| Crystal | Space group | System | measured | Method | Remark | Result |
|---|---|---|---|---|---|---|
| trigonal Hf2ZrC2N | #156 | (11-20) slab, 6.5 Å thick layer | - | r2SCAN | - | surface formation energy 3.4 J/m2 |
| tetragonal Pd5Zn4Al | #123 | (110) slab, 8.6 Å thick layer | - | PBEsol | - | vacuum work function 4.8 eV |
| hexagonal Zr6RuIn2 | #189 | - | - | PBEsol | - | E_f -0.3 eV per atom |
| monoclinic HgZn2Te3 | #9 | (010) slab, 19.8 Å thick layer | - | r2SCAN | - | ionisation energy 5.3 eV |
| rhombohedral SrZn3 | #166 | (11-20) slab, 6.5 Å thick layer | - | r2SCAN | - | DOS within ~0.2 eV of EF 0.572 states/eV per atom |
| monoclinic RbInP | #12 | - | - | r²SCAN+rVV10+SOC | - | orientationally averaged effective hole mass (harmonic average) 0.500 m_e |
| tetragonal Ba2MgAu3Ge4 | #115 | Si-for-Ge substitution (site 1 of 3), site fraction 1/16 | - | r2SCAN | - | DOS within ~0.4 eV of EF 0.354 states/eV per atom |
| Li3VOF5 | P1 | Sc substituting for V, 1 in 4 | - | DD-RSH-CAM | - | theoretical HOMO-LUMO gap 5.317 eV; net spin magnetisation per cell 2 Bohr magnetons; maximum local spin moment 0.869 Bohr magnetons |
| orthorhombic ScRh4Ga3 | #47 | neutral Rh antisite on the Ga site (next to 4 Ga, 8 Rh and 2 Sc), supercell size: 32 atoms, reference: pure elements | - | PET-OMAD-S (machine-learned potential) | - | formation enthalpy 1.6 eV |
| cubic Nb15Ru | #221 | - | - | HSE06 | - | DOS within ~0.4 eV of EF 1.041 states/eV per atom |
| orthorhombic CsK2CdF5 | #71 | - | - | LDA | doubtful: it includes the strain energy of another functional's geometry | E_f -2.7 eV per atom |
| SrCaPt2Al6 | Amm2 | - | - | OFR2 | - | E_f -0.7 eV per atom |
| monoclinic Sc2NO | #15 | (001) slab, 4.4 Å thick layer | - | r²SCAN+D3(BJ) | - | vacuum work function 2.4 eV |
| Ta2PtPd4 | C2/m | (100) surface, 4.4 Å film | - | SOGGA | - | vacuum work function 4.5 eV |
| Al3As2Sb | P63mc | neutral Al vacancy (next to 4 As), 48-atom cell | - | HSE06 | doubtful: the moment doesn't fit the electron count, so bands are partly filled on this k-mesh | theoretical widest band gap in the vicinity of the Fermi level 0.650 eV; theoretical HOMO-LUMO gap 0.000 eV; net spin magnetisation per cell 2 Bohr magnetons; maximum local spin moment 0.249 Bohr magnetons |
| monoclinic Be2Zn2TeS3 | #8 | - | - | BEEF-vdW | - | E_f -0.8 eV per atom |
| ReSeTe | P-1 | sheet, 1 layer | - | rVV10 | - | E_f -0.1 eV per atom |
| trigonal Hg2Zn2SeTe3 | #156 | (11-20) slab, 6.6 Å thick layer | - | r2SCAN | - | surface formation energy 0.2 J/m2 |
| TaS2 | R-3m | Mo substituting for Ta, 1 in 8 | - | HSE06+D3(BJ) | - | DOS within ~0.4 eV of EF 0.381 states/eV per atom |
| tetragonal MgY2Sc | #99 | (110) slab, 9.9 Å thick layer | - | r²SCAN+D3(BJ)-ATM | - | DOS within ~0.2 eV of EF 1.551 states/eV per atom |
| orthorhombic Ce2Ni2Sn | #71 | (001) slab, 7.7 Å thick layer | - | PBEsol+SOC | - | surface formation energy 1.3 J/m2 |
| tetragonal CdO | #140 | (110) slab, 10.8 Å thick layer | CdO (Fm-3m): smallest direct gap 2.29 eV (polycrystal, optical, degenerate n-type, annealed at 1000 C, Burstein-shifted, photocurrent spectroscopy) | HSE06 | - | theoretical minimum direct band gap 2.119 eV |
| HfZr2S3Se3 | R3 | sheet, 3 layers | - | rev-vdW-DF2 | doubtful | E_vac − E_CBM 5.4 eV |
| tetragonal Co2B | #140 | Sn-for-Co substitution, site fraction 1/16 | - | PBEsol | - | DOS within ~0.4 eV of EF 0.969 states/eV per atom; spin polarization P close to the Fermi level -42.26 %; net spin magnetisation per cell 11.9 Bohr magnetons; maximum local spin moment 1.260 Bohr magnetons |